Simulation summary

CaF2-type CoSi₂ by r2SCAN, with independent particles → film's extinction coefficient k at 193 nm 3.03, film's refractive index n at 193 nm 2.76
Ge₈Se₇S [#2] by derived from AMSET without the carriers' screening of phonons (r2SCAN's bands fitted to HSE06's, with spin-orbit coupling), and from the phonons' Boltzmann equation (r2SCAN+rVV10) → peak figure of merit with holes at 600 K for the lattice scaled from 300 K 0.397